Calculated properties

1. orthorhombic OsPt2Th3 (Pnma): DFT (r2SCAN) magnetic moment per atom 0.0 μB/atom
2. orthorhombic N4Ta2Y (Cmcm): DFT (r2SCAN) magnetic moment per atom 0.0 μB/atom
3. monoclinic Cu2MgS2Se2Si (C2): DFT (r2SCAN) magnetic moment per atom 0.0 μB/atom
4. MnGe2 (I4/mcm): DFT (r2SCAN) magnetic moment per atom 0.0 μB/atom
5. SrGaTaO5 (C2/c): r²SCANh magnetic moment per atom 0.0 μB/atom
6. monoclinic CdCu2Se4Si (Pc): r²SCAN+rVV10 magnetic moment per atom 0.0 μB/atom
7. tetragonal Ba5Mn4O21Y8 (I4/m): r²SCAN+U magnetic moment per atom 0.0 μB/atom
8. SnH6S2Cl6 (P321): r²SCAN+rVV10 magnetic moment per atom 0.0 μB/atom
9. monoclinic CLaO (C2/m): r²SCANh magnetic moment per atom 0.0 μB/atom
10. orthorhombic GaLaTe2 (Cmcm): r²SCAN+rVV10 magnetic moment per atom 0.0 μB/atom
11. tetragonal AgOSc3 (I4/mcm): r²SCAN+rVV10 magnetic moment per atom 0.0 μB/atom
12. BaGa2O4 (P63): r²SCANh magnetic moment per atom 0.0 μB/atom
13. cubic Cl6Cs2Ti (Fm-3m): r²SCAN+rVV10 magnetic moment per atom 0.0 μB/atom
14. monoclinic MgTe3Zn2 (Cc): r²SCAN+rVV10 magnetic moment per atom 0.0 μB/atom
15. MgTeO4 (P2/c): DFT (r2SCAN) magnetic moment per atom 0.0 μB/atom
16. monoclinic AgGa2NaO4 (P2_1): DFT (r2SCAN) magnetic moment per atom 0.0 μB/atom